First-principles data

[DFT (r2SCAN)] divanadium carbide (Pnma, orthorhombic), (001) face, terminated by V over a half layer of V and C: outward relaxation of surface V atoms relative to the slab center = -0.16 Å
[DFT (r2SCAN)] Ta-Nb-Fe compound Ta₅Nb₄Fe (P4/mmm, tetragonal), (110) face, terminated by Ta₅Nb₄Fe over Ta₅Nb₄Fe: outward relaxation of surface Nb atoms relative to the slab center = -0.01 Å, outward relaxation of surface Fe atoms relative to the slab center = -0.29 Å
[DFT (r2SCAN)] Ba-In-Sn compound Ba₂InSn (P2₁/m, monoclinic), (001) face, terminated by Ba over In: outward relaxation of surface Ba atoms relative to the slab center = -0.25 Å
[DFT (r2SCAN)] calcium aluminum silicide Ca₃Al₂Si₂ (Immm, orthorhombic), (013) face, terminated by Ca over Al: outward relaxation of surface Ca atoms relative to the slab center = -0.35 Å
[DFT (r2SCAN)] La₃Ni₄P₄O₂ (I4/mmm, tetragonal), (001) face, terminated by a half layer of O over La: outward relaxation of surface O atoms relative to the slab center = -0.40 Å
[DFT (r2SCAN)] orthorhombic tungsten phosphide, (100) face, terminated by P over W: outward relaxation of surface P atoms relative to the slab center = -0.15 Å
[DFT (r2SCAN)] magnesium vanadium oxide MgVO₃ (Cmcm, orthorhombic), (111) face, terminated by O over O and MgV: outward relaxation of surface O atoms relative to the slab center = -0.03 Å
[r2SCAN+rVV10] BaHfTe3 (Pnma), (101) surface, ending in half a plane of Te over Ba: outward relaxation of surface Te atoms relative to the slab center = 0.08 Å